GeH<sub>4</sub>/Si(100)-(2×1)-H (one H bonded to each dimer atom) (not dissociated, surface concentration 0.85E14 cm-2) was studied in RPBE-D3//r2SCAN+rVV10 (remark: not checked against measurements), where its adsorption energy, defined as E(adsorbate/surface) − E(surface) − E(free adsorbate) equals -0.18 eV.
Within RPBE//r2SCAN+rVV10, the reaction O(surface) + F2(g) → 2 F(surface) + 1/2 O2(g) on initially bare m-ZrO<sub>2</sub>(-111) after substitution of 0.8 O/nm² by 2 F per O removed (1.33 nm² surface cell) (remark: not checked against measurements) is found to have an average ΔE of reaction over the coverage range from zero to the present coverage of -4.92 eV.
Within ωB97M-V/C-PCM//B3LYP-D4, the aqueous cleavage of the Ge-Ge bond of GeH2(GeH3)-GeH3 (a cluster model of germanium) by F⁻ with NH4⁺ (with 3 extra waters treated explicitly, 1 mol L⁻¹ preassembled etchant, direct pathway involving no adduct) (remark: this method missed its lab check; no saddle was found, so a constrained structure stands in for it) is found to have a free energy ΔG at 25 °C of the first activated complex, in which Ge-F forms as Ge-Ge breaks, taking the separated reactants as zero of 148.0 kJ/mol and a ΔG<sub>TS2</sub> relative to the free reactants (Ge-O bond forming, T = 25 °C) of 149.2 kJ/mol.
Within ωB97M-V//ωB97X-D3(BJ), the gas-phase dissociative electron attachment e⁻ + Si(OH)3(OMe) → Si(OH)2(OMe) + OH⁻ (remark: not checked against measurements) is found to have a reaction threshold energy from thermochemistry at 0 K of 4.21 eV.